At the r2SCAN+D4 level, Sb₄Se₃STe₂ (Pm) shows a calculated band-gap energy of 0.6 eV.
According to PBEsol, a copper dopant on a nickel site in CoPt₂NiSi₄ (Pm) (1 out of 4) has an energy of substitution of 1.3 eV.
In experiments on SiO2 (phase not stated), the mean surface energy is 0.287 J/m² (surface free energy in vacuo). At the r2SCAN level, the (0 1 0) facet of SiO₂ (silicon(IV) oxide) (Pna2₁) (7.0 Å thick) (remark: doubtful: it includes the strain energy of another functional's geometry) shows a surface formation energy of 2.1 J m-2.
According to SevenNet-0 (machine-learned potential), Mg substituting for Al in hcp Al (P63/mmc) (1 in 48) has an energy of substitution of 0.1 eV.
According to PBE+D3(BJ), a sheet of PtS2 (P-3m1) (2 layers) has an ionization potential of 5.5 eV.
At the PBEsol level, the (1 1 0) facet of ScGaAlN₃ (I4mm) (8.6 Å thick) shows an ionization potential of 4.2 eV.
At the PBE level, the (101̄0) facet of RhPt (R3̄m) (5.5 Å thick) shows an average DOS within approximately ±0.2 eV of the Fermi level of 1.805 states/eV per atom.
At the revPBE level, the (1 1 1) facet of L12 Ni₃Fe (Pm3̄m) (6.1 Å thick) (remark: doubtful: it includes the strain energy of another functional's geometry) shows a surface formation energy of 1.8 J m-2.